{"compound": "TiN (100), bare", "system": "(benzene)(1,3-cyclohexadiene)ruthenium adsorbed, 1.16 nm² supercell", "method": "transition-state theory on rev-vdW-DF2//r²SCAN+rVV10", "remark": "not checked against measurements; the adsorbed molecule has a nearly broken bond", "molecular desorption activation energy from the local Arrhenius slope at 250 °C [eV]": 0.85, "common logarithm of k_des in s⁻¹ for the molecularly adsorbed species leaving intact at 150 °C": 8.4, "common logarithm of k_des in s⁻¹ for the molecularly adsorbed species leaving intact at 250 °C": 10.4, "common logarithm of k_des in s⁻¹ for the molecularly adsorbed species leaving intact at 350 °C": 11.7, "common logarithm of k_des in s⁻¹ for the molecularly adsorbed species leaving intact at 450 °C": 12.6}
{"compound": "the second transition state in the aqueous oxidation of the Si-Si bond of Si(SiH3)(CH3)(OH)-SiH3 (a cluster model of silicon with carbon) by H2O2", "system": "3 further explicit waters, etchant at 1 mol/L, multistep oxidation; at this point: Si-O forms, Si-Si breaks, O-O breaks and 2 H transfers", "method": "B3LYP-D4/C-PCM", "length of the Si–Si bond to the leaving group [Å]": 2.448, "modulus of the imaginary frequency ω_i [cm⁻¹]": 403}
{"compound": "the reaction SiH(CH3)3* → SiH(CH3)2* + CH3* on Co(0001)", "method": "r²SCAN+rVV10//rev-vdW-DF2", "remark": "not checked against measurements", "ΔE_rxn (species adsorbed separately) [eV]": -1.17}
{"compound": "indium gallium oxide (amorphous, 3 In per 1 Ga)", "system": "O atom (bonded to 3 In and 1 Ga at 1.87 to 2.56 Å), defect-free, melt-quenched sample 2", "method": "r²SCAN with semicore states", "remark": "such values missed their lab check; a learned potential made the glass", "NQCC C_Q for ¹⁷O [MHz]": 3.27}